Computed values

Crystal	Space group	Case	Functional	Result
MgPtTeO6	P42nm	-	r2SCAN meta-GGA	vibrational free energy (50 K) 78 meV/atom; vibrational free energy (100 K) 77 meV/atom; vibrational free energy (200 K) 70 meV/atom; vibrational free energy (298 K) 57 meV/atom; vibrational free energy (600 K) -16 meV/atom; vibrational free energy (1000 K) -167 meV/atom
rubidium platinocyanide	No. 74	holes	r2SCAN with spin–orbit coupling	Seebeck coefficient at 300 K (doping 1e+18 per cm³) 657 μV/K; Seebeck coefficient at 300 K (doping 1e+19 per cm³) 458 μV/K; Seebeck coefficient at 300 K (doping 1e+20 per cm³) 257 μV/K; Seebeck coefficient at 300 K (doping 1e+21 per cm³) 39 μV/K
SrAs2O6	No. 193	-	r2SCAN meta-GGA	highest phonon frequency 780 cm-1; highest longitudinal phonon frequency at gamma 780 cm-1; mean phonon frequency 424 cm-1; Debye temperature of the mean phonon frequency 813 K; widest phonon gap 15 cm-1; zero point energy 78.9 meV/atom
Zn2Ti3O8	P4332	at 300 K	r2SCAN meta-GGA	frequency below which heat is carried (50%) 44 cm-1; frequency below which heat is carried (90%) 83 cm-1
calcium mercury oxide (CaHgO2)	No. 166	-	r2SCAN meta-GGA	vibrational free energy (50 K) 51 meV/atom; vibrational free energy (100 K) 48 meV/atom; vibrational free energy (200 K) 33 meV/atom; vibrational free energy (298 K) 9 meV/atom; vibrational free energy (600 K) -103 meV/atom; vibrational free energy (1000 K) -308 meV/atom
barium zirconium tungsten oxide (BaZrWO6)	No. 163	-	r2SCAN meta-GGA	mean on site force constant (Ba) 74 N/m; mean on site force constant (Zr) 366 N/m; mean on site force constant (W) 616 N/m; mean on site force constant (O) 220 N/m
DyCuOSe	No. 129	-	HSE06 hybrid DFT	electronic permittivity 6.51; refractive index 2.55; birefringence 0.176; reflectance below the gap 0.191; electronic polarisability 10.1 Å³ per formula unit
MgTiIrAl	F-43m	-	r2SCAN meta-GGA	strongest infrared line 174 cm-1; strongest infrared line's intensity 1877 km/mol; total infrared intensity 1883 km/mol; highest polar longitudinal frequency 373 cm-1
lithium copper oxide (Li3CuO3)	No. 136	electrons	r2SCAN with spin–orbit coupling	Seebeck coefficient at 600 K (doping 1e+18 per cm³) -723 μV/K; Seebeck coefficient at 600 K (doping 1e+19 per cm³) -525 μV/K; Seebeck coefficient at 600 K (doping 1e+20 per cm³) -329 μV/K; Seebeck coefficient at 600 K (doping 1e+21 per cm³) -145 μV/K
CuRhSnSe4	Imma	at 600 K	r2SCAN meta-GGA	median free path (heat carriers) 43 nm; median speed (heat carriers) 2.2 km/s; median lifetime (heat carriers) 17 ps
silver zinc gallium sulfide (AgZn2GaS4)	No. 121	-	r2SCAN meta-GGA	largest Pockels coefficient 2.59 pm/V; largest n3r 36.6 pm/V; largest n3r over the permittivity along the field 4.14 pm/V
X2 phase yttrium monosilicate	-	-	r2SCAN meta-GGA	rms displacement at 298 K (O, a) 0.090 Å; rms displacement at 298 K (O, b) 0.089 Å; rms displacement at 298 K (O, c) 0.092 Å